1. Ni2PtIn2Ga4 in P-3m1: DFT-r2SCAN E_form -0.39 eV atom⁻¹
2. Ti₃Ta₁₃Hg₄ intermetallic in Pmm2: DFT-PBEsol magnetization M 0.00 Bohr magnetons per atom